monoclinic CaMg$_3$Pt$_2$ [C2/m] | r2SCAN | ħω_p: 3.53 eV | Fermi velocity v$_F$ (rms): 5.04 ×10⁵ m/s | ρλ: 21.8 ×10⁻¹⁶ Ω m² | minimum plasma frequency: 3.25 eV | maximum Drude plasma frequency: 4.00 eV | resistivity–mean free path product along the best axis: 17.9 ×10⁻¹⁶ Ω m²
Nd2Re3B6 [C2/c] | r2SCAN | ħω_p: 2.26 eV | Fermi velocity v$_F$ (rms): 2.48 ×10⁵ m/s | ρλ: 26.3 ×10⁻¹⁶ Ω m² | minimum plasma frequency: 1.77 eV | maximum Drude plasma frequency: 2.78 eV | resistivity–mean free path product along the best axis: 18.6 ×10⁻¹⁶ Ω m²
monoclinic SnIrSe$_3$ [P2$_1$/m] | r2SCAN+rVV10 | ħω_p: 1.77 eV | Fermi velocity v$_F$ (rms): 2.82 ×10⁵ m/s | ρλ: 46.5 ×10⁻¹⁶ Ω m² | minimum plasma frequency: 1.42 eV | maximum Drude plasma frequency: 2.13 eV | resistivity–mean free path product along the best axis: 33.0 ×10⁻¹⁶ Ω m²
cubic Rh$_3$Pt [Pm$\bar{3}$m] | r2SCAN | ħω_p: 9.29 eV | Fermi velocity v$_F$ (rms): 5.72 ×10⁵ m/s | ρλ: 3.42 ×10⁻¹⁶ Ω m²
CaTi4S8 [R-3m] | r2SCAN | ħω_p: 2.57 eV | Fermi velocity v$_F$ (rms): 3.60 ×10⁵ m/s | ρλ: 27.5 ×10⁻¹⁶ Ω m² | minimum plasma frequency: 0.79 eV | maximum Drude plasma frequency: 3.10 eV | resistivity–mean free path product along the best axis: 19.0 ×10⁻¹⁶ Ω m²
hexagonal HfPdAl [P$\bar{6}$2c] | r2SCAN | ħω_p: 2.03 eV | Fermi velocity v$_F$ (rms): 2.54 ×10⁵ m/s | ρλ: 33.7 ×10⁻¹⁶ Ω m² | minimum plasma frequency: 1.22 eV | maximum Drude plasma frequency: 3.07 eV | resistivity–mean free path product along the best axis: 16.4 ×10⁻¹⁶ Ω m²
MgRu3Si2 [P4/mmm] | r2SCAN | ħω_p: 6.25 eV | Fermi velocity v$_F$ (rms): 5.34 ×10⁵ m/s | ρλ: 8.48 ×10⁻¹⁶ Ω m² | minimum plasma frequency: 4.44 eV | maximum Drude plasma frequency: 6.97 eV | resistivity–mean free path product along the best axis: 6.94 ×10⁻¹⁶ Ω m²
orthorhombic HfTi$_5$ [Immm] | r2SCAN | ħω_p: 2.39 eV | Fermi velocity v$_F$ (rms): 2.44 ×10⁵ m/s | ρλ: 23.6 ×10⁻¹⁶ Ω m² | minimum plasma frequency: 2.27 eV | maximum Drude plasma frequency: 2.61 eV | resistivity–mean free path product along the best axis: 21.1 ×10⁻¹⁶ Ω m²
La2Ni9In [Cmmm] | r2SCAN | ħω_p: 2.95 eV | Fermi velocity v$_F$ (rms): 2.63 ×10⁵ m/s | ρλ: 16.7 ×10⁻¹⁶ Ω m² | minimum plasma frequency: 2.78 eV | maximum Drude plasma frequency: 3.09 eV | resistivity–mean free path product along the best axis: 14.7 ×10⁻¹⁶ Ω m²
Sc2ZrNi9 [P63/mmc] | r2SCAN | ħω_p: 2.85 eV | Fermi velocity v$_F$ (rms): 2.19 ×10⁵ m/s | ρλ: 14.6 ×10⁻¹⁶ Ω m² | minimum plasma frequency: 2.80 eV | maximum Drude plasma frequency: 2.94 eV | resistivity–mean free path product along the best axis: 13.6 ×10⁻¹⁶ Ω m²
LuTc2 [P63/mmc] | r2SCAN | ħω_p: 4.12 eV | Fermi velocity v$_F$ (rms): 3.17 ×10⁵ m/s | ρλ: 10.9 ×10⁻¹⁶ Ω m² | minimum plasma frequency: 3.83 eV | maximum Drude plasma frequency: 4.25 eV | resistivity–mean free path product along the best axis: 10.5 ×10⁻¹⁶ Ω m²
Ti3GeCN [P-3m1] | r2SCAN | ħω_p: 3.44 eV | Fermi velocity v$_F$ (rms): 4.01 ×10⁵ m/s | ρλ: 19.0 ×10⁻¹⁶ Ω m² | minimum plasma frequency: 2.92 eV | maximum Drude plasma frequency: 3.66 eV | resistivity–mean free path product along the best axis: 15.9 ×10⁻¹⁶ Ω m²
tetragonal NdPtSi [I4$_1$md] | r2SCAN | ħω_p: 3.57 eV | Fermi velocity v$_F$ (rms): 3.90 ×10⁵ m/s | ρλ: 16.8 ×10⁻¹⁶ Ω m² | minimum plasma frequency: 3.39 eV | maximum Drude plasma frequency: 3.66 eV | resistivity–mean free path product along the best axis: 15.5 ×10⁻¹⁶ Ω m²
hexagonal Sc$_6$CoP$_2$ [P$\bar{6}$2m] | r2SCAN | ħω_p: 2.07 eV | Fermi velocity v$_F$ (rms): 2.47 ×10⁵ m/s | ρλ: 30.3 ×10⁻¹⁶ Ω m² | minimum plasma frequency: 1.38 eV | maximum Drude plasma frequency: 3.01 eV | resistivity–mean free path product along the best axis: 15.4 ×10⁻¹⁶ Ω m²
Ru2CrAl [P4/mmm] | r2SCAN | ħω_p: 3.42 eV | Fermi velocity v$_F$ (rms): 2.43 ×10⁵ m/s | ρλ: 12.2 ×10⁻¹⁶ Ω m² | minimum plasma frequency: 3.20 eV | maximum Drude plasma frequency: 3.81 eV | resistivity–mean free path product along the best axis: 9.86 ×10⁻¹⁶ Ω m²
hexagonal PtVS$_2$ [P6$_3$/mmc] | r2SCAN | ħω_p: 3.72 eV | Fermi velocity v$_F$ (rms): 5.20 ×10⁵ m/s | ρλ: 20.3 ×10⁻¹⁶ Ω m² | minimum plasma frequency: 1.56 eV | maximum Drude plasma frequency: 4.42 eV | resistivity–mean free path product along the best axis: 14.8 ×10⁻¹⁶ Ω m²
VMo2Pd8 [C2/m] | r2SCAN | ħω_p: 2.22 eV | Fermi velocity v$_F$ (rms): 1.89 ×10⁵ m/s | ρλ: 21.0 ×10⁻¹⁶ Ω m² | minimum plasma frequency: 2.06 eV | maximum Drude plasma frequency: 2.44 eV | resistivity–mean free path product along the best axis: 18.1 ×10⁻¹⁶ Ω m²
Sc6SbAs2S3 [C2/m] | r2SCAN | ħω_p: 3.69 eV | Fermi velocity v$_F$ (rms): 5.21 ×10⁵ m/s | ρλ: 19.8 ×10⁻¹⁶ Ω m² | minimum plasma frequency: 3.12 eV | maximum Drude plasma frequency: 4.27 eV | resistivity–mean free path product along the best axis: 15.9 ×10⁻¹⁶ Ω m²
tetragonal LaIrIn$_2$Te [P4/mmm] | r2SCAN+rVV10 | ħω_p: 2.62 eV | Fermi velocity v$_F$ (rms): 6.31 ×10⁵ m/s | ρλ: 46.9 ×10⁻¹⁶ Ω m² | minimum plasma frequency: 2.31 eV | maximum Drude plasma frequency: 2.77 eV | resistivity–mean free path product along the best axis: 43.3 ×10⁻¹⁶ Ω m²
tetragonal PrCoSi [P4/nmm] | r2SCAN | ħω_p: 2.24 eV | Fermi velocity v$_F$ (rms): 3.50 ×10⁵ m/s | ρλ: 37.6 ×10⁻¹⁶ Ω m² | minimum plasma frequency: 1.58 eV | maximum Drude plasma frequency: 2.50 eV | resistivity–mean free path product along the best axis: 30.6 ×10⁻¹⁶ Ω m²
tetragonal Sc$_2$Mg$_3$ [P4/mmm] | r2SCAN | ħω_p: 2.73 eV | Fermi velocity v$_F$ (rms): 3.18 ×10⁵ m/s | ρλ: 24.0 ×10⁻¹⁶ Ω m² | minimum plasma frequency: 1.39 eV | maximum Drude plasma frequency: 3.19 eV | resistivity–mean free path product along the best axis: 18.2 ×10⁻¹⁶ Ω m²
tetragonal Sr$_2$ScPt$_4$Zn$_3$ [P$\bar{4}$m2] | r2SCAN | ħω_p: 3.70 eV | Fermi velocity v$_F$ (rms): 4.53 ×10⁵ m/s | ρλ: 18.5 ×10⁻¹⁶ Ω m² | minimum plasma frequency: 3.55 eV | maximum Drude plasma frequency: 3.78 eV | resistivity–mean free path product along the best axis: 18.2 ×10⁻¹⁶ Ω m²
rhombohedral YAu$_4$GaAl$_2$ [R$\bar{3}$m] | r2SCAN | ħω_p: 5.54 eV | Fermi velocity v$_F$ (rms): 8.72 ×10⁵ m/s | ρλ: 14.7 ×10⁻¹⁶ Ω m² | minimum plasma frequency: 2.97 eV | maximum Drude plasma frequency: 6.45 eV | resistivity–mean free path product along the best axis: 11.2 ×10⁻¹⁶ Ω m²
rhombohedral Ag$_3$TeS [R$\bar{3}$] | r2SCAN | ħω_p: 1.85 eV | Fermi velocity v$_F$ (rms): 2.16 ×10⁵ m/s | ρλ: 36.5 ×10⁻¹⁶ Ω m² | minimum plasma frequency: 1.67 eV | maximum Drude plasma frequency: 2.17 eV | resistivity–mean free path product along the best axis: 29.4 ×10⁻¹⁶ Ω m²
LaPt3AuB [P6/mmm] | r2SCAN | ħω_p: 4.41 eV | Fermi velocity v$_F$ (rms): 6.08 ×10⁵ m/s | ρλ: 16.3 ×10⁻¹⁶ Ω m² | minimum plasma frequency: 3.90 eV | maximum Drude plasma frequency: 5.30 eV | resistivity–mean free path product along the best axis: 13.0 ×10⁻¹⁶ Ω m²
hexagonal SrZn$_2$ [P6/mmm] | r2SCAN | ħω_p: 5.95 eV | Fermi velocity v$_F$ (rms): 7.00 ×10⁵ m/s | ρλ: 10.6 ×10⁻¹⁶ Ω m² | minimum plasma frequency: 5.34 eV | maximum Drude plasma frequency: 6.24 eV | resistivity–mean free path product along the best axis: 10.1 ×10⁻¹⁶ Ω m²
orthorhombic Zn$_2$Ga$_3$Al$_2$ [Immm] | r2SCAN | ħω_p: 8.35 eV | Fermi velocity v$_F$ (rms): 12.4 ×10⁵ m/s | ρλ: 9.32 ×10⁻¹⁶ Ω m² | minimum plasma frequency: 6.92 eV | maximum Drude plasma frequency: 9.02 eV | resistivity–mean free path product along the best axis: 8.14 ×10⁻¹⁶ Ω m²
tetragonal Sc$_2$TiSnC [P4/mmm] | r2SCAN | ħω_p: 2.74 eV | Fermi velocity v$_F$ (rms): 3.16 ×10⁵ m/s | ρλ: 21.4 ×10⁻¹⁶ Ω m² | minimum plasma frequency: 2.45 eV | maximum Drude plasma frequency: 3.24 eV | resistivity–mean free path product along the best axis: 15.4 ×10⁻¹⁶ Ω m²
orthorhombic SrTaO$_3$ [Imma] | r2SCAN | ħω_p: 5.01 eV | Fermi velocity v$_F$ (rms): 7.47 ×10⁵ m/s | ρλ: 14.6 ×10⁻¹⁶ Ω m² | minimum plasma frequency: 4.99 eV | maximum Drude plasma frequency: 5.04 eV | resistivity–mean free path product along the best axis: 14.5 ×10⁻¹⁶ Ω m²
orthorhombic La$_2$AuZn$_3$ [Fmmm] | r2SCAN | ħω_p: 3.70 eV | Fermi velocity v$_F$ (rms): 4.01 ×10⁵ m/s | ρλ: 16.0 ×10⁻¹⁶ Ω m² | minimum plasma frequency: 3.59 eV | maximum Drude plasma frequency: 3.78 eV | resistivity–mean free path product along the best axis: 15.0 ×10⁻¹⁶ Ω m²
monoclinic NiPt$_3$Zn [C2/m] | r2SCAN | ħω_p: 3.93 eV | Fermi velocity v$_F$ (rms): 3.44 ×10⁵ m/s | ρλ: 13.8 ×10⁻¹⁶ Ω m² | minimum plasma frequency: 3.50 eV | maximum Drude plasma frequency: 4.31 eV | resistivity–mean free path product along the best axis: 12.0 ×10⁻¹⁶ Ω m²
orthorhombic Y$_2$BiWO$_8$ [Cmmm] | r2SCAN | ħω_p: 2.45 eV | Fermi velocity v$_F$ (rms): 4.46 ×10⁵ m/s | ρλ: 40.2 ×10⁻¹⁶ Ω m² | minimum plasma frequency: 0.17 eV | maximum Drude plasma frequency: 3.56 eV | resistivity–mean free path product along the best axis: 19.7 ×10⁻¹⁶ Ω m²